Calculated properties

With r2SCAN, we obtain for the (100) facet of CaLa<sub>2</sub>S<sub>4</sub> in I-42d, tetragonal a surface energy of 0.7 J/m². With r2SCAN, we obtain for NbSi in Fm-3m a formation energy of -0.2 eV per atom. With r2SCAN, we obtain for the (101) facet of Y<sub>2</sub>Ir<sub>3</sub>Si<sub>5</sub> in Ibam, orthorhombic a surface energy of 1.5 J/m². With r2SCAN, we obtain for a neutral Hf vacancy in Hf2RhIn in P4/mmm (Hf-rich) a formation energy of 1.2 eV. With HSEsol, we obtain for Sc<sub>23</sub>MoSe<sub>24</sub>S<sub>24</sub> in P1, triclinic a theoretical band gap of 1.9 eV. With r2SCAN, we obtain for LaNi2Ga5 in Immm a formation energy of -0.6 eV per atom. With r2SCAN, we obtain for YbBr<sub>2</sub> in Pbca, orthorhombic a density of 6.25 g/cm³, an energy above competing phases of 29 meV/atom and a cohesive energy of 3.73 eV/atom. With r2SCAN, we obtain for BaAg<sub>12</sub> in I4/mmm, tetragonal a magnetic moment of 0.0 μB per atom. With r2SCAN, we obtain for the (40-1) facet of La<sub>2</sub>Ni in C2/m, monoclinic (remark: perhaps lowered by a distortion) a surface energy of 0.7 J/m². Calculations on the (01-12) facet of Al<sub>4</sub>V<sub>2</sub>O<sub>9</sub> in P-3c1, trigonal with r2SCAN+U (remark: with the H2O split) yield an adsorption energy of H2O on a metal or metalloid ion of -1.58 eV and an adsorption energy of H2O on a metal or metalloid ion less that of NH3 of -0.10 eV. With the study of a defect (r2SCAN, against HSE06's band edges), we obtain for the Ga<sub>Cd</sub> defect in ordered Cd<sub>0.5</sub>Zn<sub>0.5</sub>S in P-4m2, tetragonal a defect's formation energy in mid-gap, under the growth that favours it of -0.35 eV. Calculations on Ba<sub>4</sub>Mn<sub>3</sub>O<sub>10</sub> in Cmce, orthorhombic with r2SCAN+U yield a magnetic moment of 0.0 μB per atom. With r2SCAN+rVV10, we obtain for LaIn<sub>3</sub>I<sub>6</sub> in P2<sub>1</sub>/c, monoclinic a density of 4.87 g/cm³, an energy above competing phases of 54 meV/atom and a cohesive energy of 3.03 eV/atom. With r2SCAN+rVV10, we obtain for ZrI<sub>4</sub> in P2/c, monoclinic a magnetic moment of 0.0 μB per atom. With HSE06, we obtain for Gd<sub>24</sub>BiGa<sub>7</sub>O<sub>48</sub> in Cm, monoclinic a theoretical band gap with spin-orbit coupling of 3.46 eV. Calculations on Ni<sub>3</sub>Pt<sub>2</sub> in P-1, triclinic with r2SCAN yield a largest atomic moment of 0.95 μB, a magnetisation of 0.59 T, a size of the spin polarisation at Fermi level of 66 % and a lead of parallel spins over the best other order of 29 meV per magnetic atom.